Calculated properties

tin(IV) fluoride (SnF4) (I4_1/amd, No. 141) / r2SCAN meta-GGA / electron band mass 0.48 mₑ